crystal	system	functional	remark	C 1s binding-energy shift relative to gas-phase Hf(NEtMe)4 (C bonded to 3 H and N), averaged over 4 atoms of this kind [eV]	initial-state term of the C 1s BE shift, ref. C bonded to 3 H and N in gaseous Hf(NEtMe)4 (average of 4 such atoms) [eV]	relaxation part of the C 1s core-level binding-energy shift relative to C with 3 H and N neighbors in isolated gas-phase tetrakis(ethylmethylamino)hafnium, averaged over 4 such atoms [eV]
α-cristobalite SiO2(101) slab with single (Q3) silanols at a coverage of 4.9 nm⁻²	C atom (in C7H19HfN2O; bonded to 3 H and N; 3.1 Å above the adsorbate-free surface's top heavy atom) of the adsorbed product of the step O-Hf(NEtMe)3* + MeOH → O-Hf(NEtMe)2(OMe)* + HNEtMe (earlier: Hf(NEtMe)4 binds at O-H and loses NEtMe as HNEtMe), coverage 0.61 per nm²	r2SCAN ΔSCF on r2SCAN+rVV10 geometries	not checked against measurements; the product may have lower forms	0.31	0.67	-0.36